Simulation summary

rhombohedral Li3YF6 (R3, No. 146); HSE06; calculated minimum direct band gap: 9.91 eV
Rb2LiAlF6 (I4/mmm); HSE06; calculated minimum direct band gap: 9.36 eV